Simulation summary

An inhibitor layer of chlorotrimethylsilane (bound by SiMe3Cl + H* → SiC3H9* + HCl) on a-Si₃N₄ with an areal density of 4.3 per nm² for NH₂ and 4.3 per nm² for NH (1.16 nm² surface unit cell) was studied in optB88-vdW//r2SCAN+rVV10 (remark: r2SCAN+rVV10 missed its lab check on layers' densities and losses; one patch of a glass that a learned potential made; the full layer is unfavourable at 200 °C and 100 Pa; the slab has a lower form; this layer may not form), where its coverage at saturation, defined by site exhaustion or by further molecules gaining over 0.5 eV less than the first equals 2.6 molecules per nm².

An inhibitor layer of methanesulfonic acid (bound by MeSO3H + OH* → CH3SO3* + H2O) on a-HfO₂ with an OH site density of 6.7 sites/nm² (1.19 nm² surface unit cell) was studied in ωB97M-V//r2SCAN+rVV10 (remark: r2SCAN+rVV10 missed its lab check on layers' densities and losses; one patch of a glass that a learned potential made), where its coverage at saturation, defined by site exhaustion or by further molecules gaining over 1.2 eV less than the first equals 4.2 molecules per nm².

Within rev-vdW-DF2//r2SCAN+rVV10, an inhibitor layer of acetic acid (bound by AcOH → C2H3O* + O* + ½ H2) on pristine Mo(110) (1.54 nm² surface unit cell) (remark: r2SCAN+rVV10 missed its lab check on layers' densities and losses; the first product reacted further) is found to have a coverage at saturation, defined by site exhaustion or by further molecules gaining over 1.7 eV less than the first of 3.9 molecules per nm².

An inhibitor layer of butanoic acid (bound by nPrCOOH + OH* → C4H7O2* + H2O) on methylated amorphous SiO₂ with 2.8 × 10¹⁴ Si-CH₃/cm² and 1.4 × 10¹⁴ OH/cm² (SiOCH model) (1.45 nm² surface unit cell) was studied in rev-vdW-DF2//r2SCAN+rVV10 (remark: r2SCAN+rVV10 missed its lab check on layers' densities and losses; another form might fill its gaps; one patch of a glass that a learned potential made; the slab may have a lower form), where its coverage at saturation, defined by site exhaustion or by further molecules gaining over 0.6 eV less than the first equals 0.7 molecules per nm².

Within ωB97M-V//r2SCAN+rVV10, an inhibitor layer of methanesulfonic acid (bound by MeSO3H + OH* → CH3SO3* + H2O) on a-Al₂O₃ with an OH site density of 7.2 sites/nm² (1.11 nm² surface unit cell) (remark: r2SCAN+rVV10 missed its lab check on layers' densities and losses; one patch of a glass that a learned potential made; the slab has a lower form) is found to have a coverage at saturation, defined by site exhaustion or by further molecules gaining over 1.0 eV less than the first of 3.6 molecules per nm².

Within rev-vdW-DF2//r2SCAN+rVV10, an inhibitor layer of butanethiol (bound by BuSH → C4H9S* + ½ H2) on clean TiN(100) (1.78 nm² surface unit cell) (remark: r2SCAN+rVV10 missed its lab check on layers' densities and losses; its electronic state is in doubt) is found to have a coverage at saturation, defined by site exhaustion or by further molecules gaining over 0.7 eV less than the first of 5.6 molecules per nm².

Within r2SCAN+rVV10, an inhibitor layer of trimethoxy(phenyl)silane (bound by SiPh(OMe)3 → SiC9H13O3* + ½ H2) on pristine Cu(111) (1.48 nm² surface unit cell) (remark: this method missed its lab check on layers' densities and losses; the full layer is unfavourable at 200 °C and 100 Pa; this layer may not form) is found to have a coverage at saturation, defined by site exhaustion or by further molecules gaining over 0.5 eV less than the first of 2.0 molecules per nm².

Within optB88-vdW//r2SCAN+rVV10, an inhibitor layer of diethyl sulfide (bound by Et2S → C2H5S* + C2H5*) on bare W(110) (1.48 nm² cell) (remark: r2SCAN+rVV10 missed its lab check on layers' densities and losses) is found to have a coverage at saturation, defined by site exhaustion or by further molecules gaining over 2.0 eV less than the first of 2.7 molecules per nm².

Within ωB97M-V//r2SCAN+rVV10, an inhibitor layer of acetic acid (bound by AcOH + OH* → C2H3O2* + H2O) on a-Ta₂O₅ with an OH site density of 4.7 sites/nm² (1.27 nm² surface unit cell) (remark: r2SCAN+rVV10 missed its lab check on layers' densities and losses; one patch of a glass that a learned potential made; the slab has a lower form) is found to have a coverage at saturation, defined by site exhaustion or by further molecules gaining over 0.9 eV less than the first of 3.9 molecules per nm².

Within rev-vdW-DF2//r2SCAN+rVV10, an inhibitor layer of aniline (bound by aniline → C6H6N* + ½ H2) on pristine Ru(0001) (1.57 nm² surface unit cell) (remark: r2SCAN+rVV10 missed its lab check on layers' densities and losses) is found to have a coverage at saturation, defined by site exhaustion or by further molecules gaining over 2.0 eV less than the first of 2.5 molecules per nm².